| Compound | Symmetry | System | Theory | Cell volume per atom [A^3/atom] |
|---|---|---|---|---|
| tetragonal AgIn₂AsS₂ | I-4m2 | - | MACE-MPA-0 (machine-learned potential) | 26.9 |
| tetragonal Pd₂CuAl | I4/mmm | - | PBEsol | 13.4 |
| cubic Ag₃SbO₄ | P-43n | - | HSE06 | 15.9 |
| trigonal In₂GaAl₃N₆ | P3m1 | - | PET-OMat-S (machine-learned potential) | 12.5 |
| Ca4SbTe2Cl | I4/mmm | - | PET-MAD-S 1.6 (machine-learned potential) | 31.4 |
| rhombohedral TiSiC₂ | R3m | +1% biaxial strain in the (0001) plane | HISS | 11.6 |
| tetragonal Sr₂LaNbO₆ | I4/m | - | AM05 | 15.2 |
| cubic RuPdGaAl | F-43m | - | PBEsol | 13.6 |